CuGaSe$_{0.208}$S$_{1.792}$ (I-42d), statistically disordered mixed crystal / HSE06 / computed band gap E$_g$ 2.05 eV
cubic double perovskite strontium chromium rhenium oxide, (110) surface plane, a half-occupied layer of O termination above Sr$_2$CrReO$_2$ / r2SCAN / specific surface energy 1.48 J m-2
Ni$_4$La$_3$P$_4$O$_2$ (I4/mmm), (1013) surface plane, Ni$_2$P$_2$O termination above La / r2SCAN / tensile surface stress τ averaged over in-plane directions -0.4 N/m
Si(CN2)2 (Pn-3m), interstitial H / r2SCAN with HSE06 band edges (remark: The perfect crystal gains by a distortion that a defect or a carrier set off in another calculation, so it is probably unstable at 0 K, and these numbers are for the undistorted form) / ZPL (e⁻ capture at q = 0) 2.93 eV / structural relaxation energy after a defect of charge 0 captures an electron 2.54 eV
Ga$_2$InAg$_3$Se$_6$ (I-4), (105) surface plane, Se termination above Ga, Se and InSe and, on the other side, Ag termination above Se / r2SCAN+rVV10 / surface energy averaged over both terminations 0.50 J m-2 / mean tensile surface stress averaged over in-plane directions 0.3 N/m
C$_4$H$_{12}$CaO$_{10}$ (P-1), (001) surface plane, O termination above H, from the bulk band edges / HSE06 / conduction band minimum below the vacuum level 1.68 eV
Mg2SeS (R-3m), F on Se's site / r2SCAN with HSE06 band edges / (+/0) level relative to the valence band maximum 2.88 eV / (+/0) level's depth below the conduction band minimum 0.02 eV
YP5 (P21/m), (10-2) surface, ending in half a plane of P over YP2 / r2SCAN / outward relaxation of surface P atoms relative to the slab center 0.02 Å
Ga$_7$BN$_8$ (Cm), point defect Ga$_\text{i}$ / HSE06 (remark: further charges may be stable) / ZPL position for hole capture by a center of charge +2 2.69 eV / reorganization energy for hole capture by the q = +2 defect 1.31 eV / average phonon energy for hole capture in charge state +2 87 meV / lower limit on the Huang–Rhys factor for hole capture by a center of charge +2 15.0 / classical activation barrier to radiationless hole capture at a centre of charge +2 0.37 eV / emission peak energy for radiative hole capture in charge state +2 1.38 eV
Bi$_2$Ni$_2$ZrMg (I-42d), (110) surface plane, Bi2Ni2ZrMg termination above Bi2Ni2ZrMg / r2SCAN / outward relaxation of surface Mg atoms relative to the slab center -0.11 Å / outward relaxation of surface Zr atoms relative to the slab center -0.14 Å / outward relaxation of surface Bi atoms relative to the slab center 0.21 Å
Ca2Ta2O7 (C2/m), self-trapped hole / r2SCAN / polaron binding energy 0.75 eV / energy level above the valence band maximum 2.12 eV / distortion energy E$_{dist}$ 1.37 eV / hopping barrier 0.43 eV
wurtzite gallium mononitride (P6$_3$mc), As$_\text{N}$-Be$_\text{i}$ / HSE06 (remark: the host may rearrange around As_N–Be_i(0)) / metastable (+/0) level relative to the valence band maximum 2.77 eV / metastable (+/0) level's depth below the conduction band minimum 0.43 eV
Sc$_4$P$_3$S (Cmmm), (201) surface plane, Sc$_4$P$_3$S termination above Sc$_4$P$_3$S / r2SCAN / tensile surface stress τ averaged over in-plane directions 1.8 N/m
PtSbSe4 (C2/m) / r2SCAN+rVV10 / energy cost of exfoliation per unit area (ΔE$_{exf}$) 21.6 meV/Å^2 / E$_{exf}$ per atom 89 meV atom⁻¹ / single-layer electronic density of states at the Fermi energy 0.44 per eV per atom / monolayer work function 4.86 eV / overall nucleus-to-nucleus thickness of the 2D sheet 3.13 Å
cubic yttrium sesquioxide, point defect Pt$_\text{i}$ / DD-RSH-CAM (remark: further charges may be stable) / (2−/3−) level's depth below the conduction band minimum 0.30 eV
β-Cs$_2$I$_4$O$_{11}$, point defect Cl$_\text{O}$, site 4e at 0.4 0.03 0.61, in equilibrium with the phases into which the crystal would decompose / r2SCAN with HSE06 band edges (remark: further charges may be stable) / formation energy in the +1 charge state with the Fermi level at the valence band maximum -0.40 eV
tetragonal SmRh₂B₂C(112) surface (I4/mmm, tetragonal), outermost layer B, subsurface SmRh₂C / r2SCAN / specific surface energy 1.71 J m-2
Sb$_2$Se$_3$ (diantimony triselenide) (R-3c), (01-12) surface plane, Se termination above Sb, from the bulk band edges / HSE06 / conduction band minimum below the vacuum level 4.25 eV [experiment: Sb2Se3 (Pnma): electron affinity = 4.15 eV]
V$_{3.833}$Ti$_{1.167}$Se$_4$ (I4/m), statistically disordered mixed crystal / r2SCAN / mean abs. μ$_{spin}$ in V spheres 1.79 μB / mean abs. μ$_{spin}$ in Ti spheres 0.59 μB
rhombohedral perovskite lanthanum aluminium oxide, point defect H$_\text{i}$, in the growth that favours it most / r2SCAN with HSE06 band edges (remark: further charges may be stable) / formation energy in the +1 charge state with the Fermi level at the valence band maximum -0.81 eV / formation energy in the -1 charge state with the Fermi level at the valence band maximum 7.58 eV
Pt$_2$LaSb$_2$ (P2$_1$/m), (100) surface plane, Sb termination above LaPtSb / r2SCAN / outward relaxation of surface Sb atoms relative to the slab center 0.03 Å
Ga$_2$TeSe$_4$ (I4/m), point defect Br$_\text{Se}$, in the growth that favours it most / r2SCAN+rVV10 with HSE06 band edges / E$_{form}$ (E$_F$ at midgap) 1.33 eV
melilite-type V$_2$ZnNa$_2$O$_7$, (101) surface plane, O (out of 3 O) termination above Na, 2 O (out of 3 O) and V / r2SCAN / outward relaxation of surface O atoms relative to the slab center 0.00 Å
Zr$_2$Mg (R-3m), (01-12) surface plane, Mg termination above Zr / r2SCAN / E$_{vac}$ − E$_F$ 3.97 eV
fergusonite YNbO4 (C2/c), Nb vacancy / HSE06 / (3+/2+) level relative to the valence band maximum 0.02 eV / (3+/2+) level's depth below the conduction band minimum 5.22 eV / (2+/0) level relative to the valence band maximum 1.42 eV / (2+/0) level's depth below the conduction band minimum 3.82 eV / (0/−) level relative to the valence band maximum 2.15 eV / (0/−) level's depth below the conduction band minimum 3.09 eV
YInO3 (P63cm), interstitial O / HSE06 / (2+/+) level relative to the valence band maximum 0.63 eV / (2+/+) level's depth below the conduction band minimum 2.95 eV / (+/0) level relative to the valence band maximum 0.91 eV / (+/0) level's depth below the conduction band minimum 2.68 eV / (0/2−) level relative to the valence band maximum 2.28 eV / (0/2−) level's depth below the conduction band minimum 1.31 eV
MgGeAs2 (I-42d), As vacancy, in the growth that favours it most / r2SCAN with HSE06 band edges / E$_{form}$ (E$_F$ at midgap) 2.12 eV
KRbS (Pnma), rubidium-on-potassium antisite defect, in the growth that favours it most / r2SCAN+rVV10 with HSE06 band edges / formation energy in the 0 charge state with the Fermi level at the valence band maximum 0.07 eV
Ba3Sb4O (P21/c), (011) surface, ending in Sb over Sb and Sb, from the bulk band edges / r2SCAN+rVV10 / conduction band minimum below the vacuum level 3.14 eV
Bi$_2$O$_2$Te$_{0.125}$Se$_{0.875}$ (I4/mmm), statistically disordered mixed crystal / r2SCAN / alloy formation energy relative to the end members 3.1 meV atom⁻¹ / Ω (regular solution model) 0.142 eV per shared site / volumetric mass density 9.43 g/cm3 / deviation from Vegard's law, (V − V$_{Vegard}$)/V$_{Vegard}$ 0.1 %
Sr$_6$Si$_2$O (P2$_1$/c), (10-1) surface plane, Sr termination above Sr and Sr, from the bulk band edges / r2SCAN / ionization potential 2.08 eV
diamond-cubic carbon, interstitial Ar (Ar$_\text{i}$) diffusion, q = 0 / HSE06 (remark: At the highest saddle the closed shell isn't the lowest electronic state; r2SCAN's value in the smaller cell, where this and the later corrections are taken, differs from the larger cell's by 0.23 eV) / migration energy for three-dimensional diffusion 3.02 eV